{"compound": "Si0.5Ge0.5(100)-(2×1), with one H on each dimer atom", "system": "etch step (*Ge)2(*SiH)GeH + Cl(g) → (*Ge)2(*SiH)Ge• + HCl(g) (Cl• taking H), 1.22 nm² cell", "method": "r²SCAN+rVV10", "remark": "its k-points omit Γ, so the gap may be too wide; one random arrangement of the alloy", "position of the slab's highest filled level prior to reaction, with the vacuum level set to zero [eV]": -5.06, "pre-reaction lowest unoccupied energy level of the slab with respect to vacuum [eV]": -3.38, "vacuum-referenced energy of the slab's highest occupied state after reaction and desorption of any volatile product [eV]": -4.99, "E_LUMO − E_vac of the slab (after the step, any gaseous product desorbed) [eV]": -4.10}
{"compound": "F2 on a Ge(100)-(2×1) slab whose dimer atoms each carry one Cl", "system": "coverage 0.78 per nm², reacted: split into 2 × F (on Ge), 1 F-F bond opened", "method": "HSE06-D3//r²SCAN+rVV10", "remark": "not checked against measurements; other products may be lower", "E_ads for reactive adsorption from the gas phase (negative if exothermic) [eV]": -6.23}
{"compound": "gaseous In(NMe2)2", "system": "name: bis(dimethylamido)indium", "method": "CCSD(T)//ωB97X-D3(BJ)", "remark": "not checked against measurements", "IE_v [eV]": 7.04, "vertical electron affinity EA_v [eV]": 1.61, "EA_ad [eV]": 2.05, "vertical electron detachment energy of the anion [eV]": 2.29}
{"compound": "clean (110) facet of W", "system": "full inhibitor layer of FC6H4NH2 (bound by FC6H4NH2 → C6H5NF* + ½ H2), 1.48 nm² surface unit cell, packing density 2.7 molecules/nm²", "method": "r²SCAN+rVV10", "largest opening diameter after removal of the most weakly bound molecule [angstrom]": 4.8, "fraction of surface area covered by the molecules' vdW spheres": 0.96, "diameter of the widest gap between adsorbed molecules [angstrom]": 1.0, "average height of each molecule's highest atom above the surface [angstrom]": 3.5}